{"formula": "monoclinic MnZr3N5", "sg": "P2_1/c, monoclinic", "xc": "r2SCAN+rVV10", "theoretical least direct gap [eV]": 1.45}
{"formula": "TiV2O4", "sg": "Pnma", "xc": "r2SCAN+U", "net moment [μB per atom]": 0.00}
{"formula": "hexagonal Nb3MoN4", "sg": "P-6m2, hexagonal", "xc": "r²SCAN", "volume [Å³ per atom]": 10.7}
{"formula": "tetragonal Ni2Pd3(710) surface", "sg": "I4/mmm, tetragonal", "xc": "r²SCAN", "work function [eV]": 4.71}
{"formula": "Co2Sb2Se5", "sg": "Pmn21", "xc": "r2SCAN+rVV10", "energy of formation [eV per atom]": -0.29}
{"formula": "tetragonal TaMo2O6", "sg": "P4_2nm, tetragonal", "xc": "r2SCAN+U", "theoretical least direct gap [eV]": 1.07}
{"formula": "tetragonal BaBiSnF7", "sg": "P4mm, tetragonal", "xc": "r²SCAN", "energy of formation [eV per atom]": -2.91}
{"formula": "cubic TiSi (titanium monosilicide)", "sg": "P2_13, cubic", "xc": "r²SCAN", "energy of formation [eV per atom]": -0.47, "experimental value": "TiSi (Pnma): formation enthalpy -164.6 kJ/mol (298 K)"}
{"formula": "Ag2HfVO5", "sg": "Pna21", "xc": "r2SCAN+U", "theoretical band gap [eV]": 0.49}
{"formula": "hexagonal NbCr2AlC2", "sg": "P6_3/mmc, hexagonal", "xc": "r²SCAN", "bulk modulus [GPa]": 178}
{"formula": "monoclinic NdTm4OsTe4", "sg": "Cm, monoclinic", "case": "compare: mixture", "xc": "GGA-PBEsol", "remark": "4f moments left out", "largest moment on an atom in PBEsol [μB]": 0.00}
{"formula": "CaLa2Fe3C6", "sg": "Amm2", "xc": "r²SCAN", "largest atomic moment [μB]": 2.04, "magnetisation [T]": 0.00, "size of the spin polarisation at Fermi level [%]": 0.00, "lead of parallel spins over the best other order [meV per magnetic atom]": -42}
{"formula": "hexagonal LiFe3Ni3P4", "sg": "P-6m2, hexagonal", "xc": "r²SCAN", "energy of formation [eV per atom]": -0.52}
{"formula": "triclinic In2Sn3Si2", "sg": "P-1, triclinic", "xc": "r²SCAN", "energy of formation [eV per atom]": 0.08}
{"formula": "rhombohedral Mg2V2Rh5Al(0001) surface", "sg": "R-3m, rhombohedral", "xc": "r²SCAN", "surface energy [J/m²]": 1.43}
{"formula": "triclinic CaCu4O3", "sg": "P-1, triclinic", "xc": "r²SCAN", "energy of formation [eV per atom]": -1.08}